Calculated properties

Calculations on neutral Vac<sub>In</sub> (site 6 of 6) in As1 In3 N2 (space group Cm, No. 8) (36 atoms per supercell, pure elements as reference) with DFT (r2SCAN) yield an E<sub>f</sub> of 2.14 eV.

With SCAN+rVV10, we obtain for a neutral vanadium-on-In antisite defect in In1 Nb1 V4 (space group F-43m, No. 216) (24 atoms per supercell, pure elements as reference) (remark: doubtful: it includes the strain energy of another functional's geometry) an E<sub>f</sub> of 0.26 eV.

With hybrid DFT (HSE06), we obtain for neutral Vac<sub>Pt</sub> in Hf1 Pt1 Sc1 (space group Pnma, No. 62) (24 atoms per supercell, pure elements as reference) (remark: doubtful: it includes the strain energy of another functional's geometry) an E<sub>f</sub> of 4.78 eV.

Calculations on neutral Au<sub>V</sub> in Ag1 Au6 V1 (space group P4/mmm, No. 123) (32 atoms per supercell, pure elements as reference) with DFT (PBEsol) yield an E<sub>f</sub> of -0.29 eV.

With hybrid DFT (HSE06), we obtain for a neutral Co vacancy (site 1 of 3) in Ru2RhCo3Al6 (space group Pm) (36-atom cell, from the pure elements) (remark: doubtful: it includes the strain energy of another functional's geometry) an E<sub>f</sub> of 1.42 eV.

With r2SCAN+rVV10, we obtain for neutral Ti<sub>Ta</sub> in Ag3 Al6 Ta1 Ti2 (space group I4mm, No. 107) (48 atoms per supercell, pure elements as reference) an E<sub>f</sub> of -0.35 eV.

With hybrid DFT (HSE06), we obtain for neutral Vac<sub>Bi</sub> in Bi1 Ga1 Mg2 O6 (space group R3, No. 146) (40 atoms per supercell, pure elements as reference) (remark: doubtful: it includes the strain energy of another functional's geometry) an E<sub>f</sub> of 9.55 eV.

With PET-OMAD-S (machine-learned potential), we obtain for neutral Vac<sub>Mo</sub> (next to 8 Mo) in Mo5 Nb1 W2 (space group I4/mmm, No. 139) (32 atoms per supercell, pure elements as reference) an E<sub>f</sub> of 3.57 eV.

With DFT (r2SCAN), we obtain for neutral Vac<sub>O</sub> in Fe1 O6 Ra1 Te1 (space group P312, No. 149) (27 atoms per supercell, pure elements as reference) an E<sub>f</sub> of 2.67 eV.

With DFT (PBEsol), we obtain for neutral In<sub>Ca</sub> in Ca3 Ge1 In3 Pd2 (space group P31m, No. 157) (27 atoms per supercell, pure elements as reference) an E<sub>f</sub> of 1.06 eV.

With hybrid DFT (HSE06), we obtain for a neutral Y interstitial in Y2ZrPd9 (space group P4/mmm) (24-atom cell, from the pure elements) (remark: doubtful: it includes the strain energy of another functional's geometry) an E<sub>f</sub> of 7.39 eV.

Calculations on a neutral Al-on-Ca antisite in Ca2PdAl3 (space group R-3m) (24-atom cell, from the pure elements) with optB88-vdW (remark: doubtful: it includes the strain energy of another functional's geometry) yield an E<sub>f</sub> of 1.38 eV.

Calculations on neutral As<sub>Ga</sub> in ordered Ga<sub>0.5</sub>Al<sub>0.5</sub>As (space group Cm, No. 8) (40 atoms per supercell, pure elements as reference) with hybrid DFT (HSE06) (remark: doubtful: it includes the strain energy of another functional's geometry) yield an E<sub>f</sub> of 0.48 eV.

With DFT (r2SCAN), we obtain for neutral Vac<sub>Se</sub> (site 4 of 5) in Bi1 Sb1 Se5 Sn2 (space group Cm, No. 8) (36 atoms per supercell, pure elements as reference) an E<sub>f</sub> of 1.65 eV.

With DFT (r2SCAN), we obtain for neutral Vac<sub>Th</sub> in Ge2 Ir2 Th1 (space group P4/nmm, No. 129) (40 atoms per supercell, pure elements as reference) an E<sub>f</sub> of 4.75 eV.

Calculations on neutral Vac<sub>Ge</sub> (site 2 of 2) in Ge5 N8 Zr1 (space group I-4, No. 82) (28 atoms per supercell, pure elements as reference) with hybrid DFT (HSE06) (remark: doubtful: it includes the strain energy of another functional's geometry) yield an E<sub>f</sub> of 6.39 eV.